rutile stannic oxide (P4_2/mnm), substitutional phosphorus on the tin site; r²SCAN with HSE06 band edges (remark: a further charge may be stable; this method missed its lab check); highest stable charge state: 1 e; lower end of the stable charge-state range: 0.00 e
indium(III) arsenide (InAs), substitutional magnesium on the indium site; r²SCAN+rVV10 with HSE06 band edges (remark: this method missed its lab check); highest stable charge state: 0.00 e; lower end of the stable charge-state range: -1 e
2H-molybdenum(IV) sulfide, lithium in an interstitial position; HSE (remark: a lower state may be missing; this method missed its lab check); highest stable charge state: 1 e; lower end of the stable charge-state range: 0.00 e
B-Ta2O5 (C2/c), Sr on Ta's site; DD-RSH-CAM; highest stable charge state: 3 e; lower end of the stable charge-state range: -3 e
gallium(III) phosphide (GaP), carbon in an interstitial position; DD-RSH-CAM (remark: a lower state may be missing; this method missed its lab check); highest stable charge state: 1 e; lower end of the stable charge-state range: -2 e
cristobalite-like germanium(IV) selenide (I-42d), substitutional arsenic on the selenium site; DD-RSH-CAM (remark: this method missed its lab check); highest stable charge state: 1 e; lower end of the stable charge-state range: -1 e
low quartz (silicon dioxide), sodium in an interstitial position; r²SCAN with HSE06 band edges (remark: a lower state may be missing; a further charge may be stable); highest stable charge state: 1 e; lower end of the stable charge-state range: 0.00 e
wurtzite InN (P63mc), interstitial As; r²SCAN with HSE06 band edges (remark: a lower state may be missing; a further charge may be stable; this method missed its lab check); highest stable charge state: 3 e; lower end of the stable charge-state range: 0.00 e
CuAu-ordered Ga0.5Al0.5As (P-4m2), substitutional silver on the gallium site, ordered alloy; DD-RSH-CAM (remark: a charge may not be stable); highest stable charge state: 1 e
polar orthorhombic hafnium dioxide (Pca2_1), gold in an interstitial position; r²SCAN with HSE06 band edges (remark: a lower state may be missing; the carriers may be the host's own; a charge may not be stable; a further charge may be stable); highest stable charge state: 4 e
ferroelectric lithium metatantalate, substitutional gallium on the tantalum site; DD-RSH-CAM (remark: the carriers may be the host's own; a charge may not be stable; a further charge may be stable); highest stable charge state: 4 e
germanium (Ge), substitutional nickel impurity; r²SCAN with HSE06 band edges (remark: a further charge may be stable; this method missed its lab check); highest stable charge state: 0.00 e
gallium(III) arsenide (GaAs), manganese in an interstitial position; HSE (remark: a lower state may be missing; a further charge may be stable; this method missed its lab check); highest stable charge state: 2 e; lower end of the stable charge-state range: 0.00 e
MgAl2O4 spinel (Fd-3m), As on Al's site; HSE (remark: a further charge may be stable); highest stable charge state: 2 e; lower end of the stable charge-state range: -4 e
zinc-blende ZnSe (F-43m), P on Zn's site; HSE (remark: a charge may not be stable); highest stable charge state: 3 e
lead zirconate titanate 50/50 (Pb2ZrTiO6) (R3m), substitutional arsenic on the oxygen site, occupying Wyckoff position 9b, surrounded by 1 zirconium, 1 titanium and 1 lead atoms at 2.19 Å on average; r²SCAN with HSE06 band edges (remark: a further charge may be stable; this method missed its lab check); highest stable charge state: 5 e; lower end of the stable charge-state range: -1 e
ferroelectric LN, substitutional nickel on the lithium site; r²SCAN with HSE06 band edges (remark: a further charge may be stable; this method missed its lab check); highest stable charge state: 3 e; lower end of the stable charge-state range: -1 e
elemental silicon (Si), substitutional copper impurity; DD-RSH-CAM (remark: this method missed its lab check); highest stable charge state: 1 e
α-trisilicon tetranitride (P31c), substitutional oxygen on the nitrogen site, 6c Wyckoff site, 3 Si neighbors, mean distance 1.73 Å; DD-RSH-CAM (remark: this method missed its lab check); highest stable charge state: 1 e; lower end of the stable charge-state range: -1 e
c-indium sesquioxide, ruthenium in an interstitial position; DD-RSH-CAM (remark: a lower state may be missing; a further charge may be stable; the carriers may be the host's own; a charge may not be stable; this method missed its lab check); highest stable charge state: 5 e
tetragonal zirconium oxide, substitutional cerium on the zirconium site; HSE (remark: the carriers may be the host's own; a charge may not be stable; not checked against measurements); highest stable charge state: 2 e
Zn2SnO4 (P4122), Au on Zn's site, on the 4c site with 4 O neighbours at a mean 1.99 Å; DD-RSH-CAM (remark: the carriers may be the host's own; a charge may not be stable; a further charge may be stable; this method missed its lab check); highest stable charge state: 3 e
rhombohedral BaTiO3 (R3m), interstitial Cu; DD-RSH-CAM (remark: a further charge may be stable; a lower state may be missing; this method missed its lab check); highest stable charge state: 3 e; lower end of the stable charge-state range: 0.00 e
β-MoSi2 (P6222), interstitial Ag; r²SCAN with HSE06 band edges (remark: a charge may not be stable; a lower state may be missing; a further charge may be stable; this method missed its lab check); highest stable charge state: 1 e; lower end of the stable charge-state range: -1 e
lanthanum atom replacing tungsten in a free-standing 2H-WSe2 monolayer; HSE (remark: a further charge may be stable); most positive stable charge state: 0.00 e; lowest accessible stable charge state q: -2 e
2H-molybdenum(IV) telluride, substitutional hydrogen on the tellurium site; r²SCAN+rVV10 with HSE06 band edges (remark: this method missed its lab check); highest stable charge state: 1 e; lower end of the stable charge-state range: -1 e
ordered In0.75Al0.25As (P-43m), copper in an interstitial position, ordered alloy; DD-RSH-CAM (remark: a lower state may be missing; this method missed its lab check); highest stable charge state: 1 e; lower end of the stable charge-state range: 0.00 e
ordered Ga0.125Al0.875N (Cm), substitutional chlorine on the nitrogen site, ordered alloy, site 4b, coordination 3 Al + 1 Ga, mean host bond length 1.90 Å; HSE (remark: a lower state may be missing); highest stable charge state: 2 e; lower end of the stable charge-state range: 0.00 e
rutile germanium oxide (P4_2/mnm), substitutional sulfur on the oxygen site; HSE; highest stable charge state: 2 e; lower end of the stable charge-state range: 0.00 e
ordered Hf0.5Zr0.5O2 (Cmmm), substitutional iron on the hafnium site; HSE (remark: the carriers may be the host's own; a charge may not be stable; this method missed its lab check); highest stable charge state: 2 e
4H-SiC (P63mc), Ba on Si's site, on the 2a site with 4 C neighbours at a mean 1.88 Å; HSE; highest stable charge state: 2 e; lower end of the stable charge-state range: -2 e
h-boron nitride, substitutional tantalum on the boron site; HSE; highest stable charge state: 2 e; lower end of the stable charge-state range: -2 e